DFT results

Compound & Space group & Case & Theory & Remark & Substitutional energy [eV] \\
\hline
W5MoIr5Cu & Pm & V substituting for W (site 5 of 5), 1 in 10 & MS0 & doubtful: it includes the strain energy of another functional's geometry & -0.51 \\
Rb2KTlBr4 & P2/m & Cl substituting for Br (next to 2 K, 3 Rb and 1 Tl), 1 in 16 & PBEsol & - & -0.23 \\
Zr5Sn3Si & P63/mcm & Al substituting for Si, 1 in 4 & PBEsol & - & 1.14 \\
Heusler NbRu$_2$Al & - & Pt-on-Al substitution, on 1 of 8 sublattice sites & r2SCAN+rVV10 & - & 2.74 \\
Pt3Si & C2/m & Ir substituting for Pt (site 2 of 3), 1 in 24 & PBEsol & - & 0.47 \\
La$_2$Cu$_2$Ga & C2/m, no. 12 & Zn-on-Cu substitution, on 1 of 14 sublattice sites & HSE06 & doubtful: it includes the strain energy of another functional's geometry & -0.15 \\
In$_6$GaSb$_7$ & C2/m, no. 12 & Sn-on-In substitution (site 1 of 3), on 1 of 18 sublattice sites & PET-MAD-S 1.6 (machine-learned potential) & - & 0.15 \\
AgPb$_2$ClBr$_4$ & C2/m, no. 12 & Bi-on-Pb substitution, on 1 of 6 sublattice sites & vdW-DF-cx & doubtful: it includes the strain energy of another functional's geometry & 2.07 \\
MgZrAuAg & F$\bar{4}$3m, no. 216 & Nb-on-Zr substitution, on 1 of 8 sublattice sites & PET-OMat-S (machine-learned potential) & - & 1.42 \\
NbWIrO$_9$ & P3, no. 143 & Cl-on-O substitution (next to 1 Ir and 1 W), on 1 of 27 sublattice sites & LDA & doubtful: it includes the strain energy of another functional's geometry & 1.05 \\
HfCrRuAl & F$\bar{4}$3m, no. 216 & Mo-on-Cr substitution, on 1 of 8 sublattice sites & r2SCAN+rVV10 & - & 0.96 \\
Bi$_2$Ge$_3$O$_9$ & P6$_3$/m, no. 176 & W-on-Bi substitution, on 1 of 4 sublattice sites & HSE06 & - & 2.24 \\